Simulation summary

GaAl2As3 [P3m1] (+2.4% biaxial strain in the (0001) plane) was studied in r2SCAN+D3(BJ), where its effective mass of electrons equals 0.11 m_0.

orthorhombic Sn₃GeO₈ [C222] was studied in PBEsol, where its effective mass of electrons equals 0.22 m_0.

tetragonal Ga₂Al₄P₃Sb₃ [P4̄m2] (-3.6% biaxial strain in the (001) plane, other dimensions held) was studied in HSE06, where its effective mass of electrons equals 0.26 m_0.

Within r2SCAN+rVV10, trigonal ytterbium oxysulfide [P3̄m1] (at 12 GPa) is found to have an effective mass of electrons of 0.64 m_0.

Within HSE06, rhombohedral MgCdSSe [R3m] is found to have an effective mass of electrons of 0.19 m_0.

Within HSE06, rhombohedral CsRbSn₂O₃ [R3̄m] (+2.4% shear strain between [1-100] and [0001]) is found to have an effective mass of electrons of 0.34 m_0.

monoclinic Mg₂TaN₃ [C2/m] was studied in r²SCAN, where its effective mass of electrons equals 0.41 m_0.

Within r2SCAN+D3(BJ), trigonal In₇GaSe₄S₄ [P3m1] (at 2 GPa) is found to have an effective mass of electrons of 0.17 m_0.

Within PBEsol, orthorhombic KAcCl₄ [Imma] is found to have an effective mass of electrons of 0.86 m_0.

Within rev-vdW-DF2, monoclinic selenium [P2₁] (remark: doubtful) is found to have an effective mass of electrons of 0.83 m_0.

Within rVV10, monoclinic C₂H₈N₄O₃ [P2₁/c] (at 2 GPa) is found to have an effective mass of electrons of 1.67 m_0.

Within HISS, Mg3La2LuN3O3 [C2/m] (remark: doubtful) is found to have an effective mass of electrons of 0.66 m_0.